{"formula": "TiSiO4", "sg": "#216", "xc": "DFT-PBEsol", "bulk modulus B0 [GPa]": 116}
{"formula": "CoMn", "sg": "#221", "xc": "PET-OMat-S (machine-learned potential)", "bulk modulus B0 [GPa]": 166}
{"formula": "Sn3TiS8", "sg": "#166", "xc": "PET-OMat-S (machine-learned potential)", "bulk modulus B0 [GPa]": 38}
{"formula": "Pt", "sg": "#225", "expt.": "bulk modulus = 279 GPa", "xc": "DFT-PBE", "bulk modulus B0 [GPa]": 251}